DFT results

Zr2WMoC4 (P2/m), neutral C vacancy (next to 1 Mo, 2 W and 3 Zr), 32-atom cell by r2SCAN meta-GGA => average nearest-neighbor outward relaxation at the defect site 0.103 Å, largest displacement magnitude among host-lattice atoms 0.153 Å
VFe4Au (F-43m), neutral Fe vacancy, 24-atom cell by DFT (PBEsol) (remark: doubtful) => average nearest-neighbor outward relaxation at the defect site -0.085 Å, largest displacement magnitude among host-lattice atoms 0.096 Å
K<sub>2</sub>IrBr<sub>6</sub> (potassium hexabromoiridate) (#12), neutral K vacancy, 36-atom supercell by DFT (PBEsol) => average nearest-neighbor outward relaxation at the defect site -0.017 Å, largest displacement magnitude among host-lattice atoms 0.097 Å
SrYGa (P4/nmm), neutral Y-on-Ga antisite, 24-atom cell by r2SCAN meta-GGA => average nearest-neighbor outward relaxation at the defect site 0.120 Å, largest displacement magnitude among host-lattice atoms 0.370 Å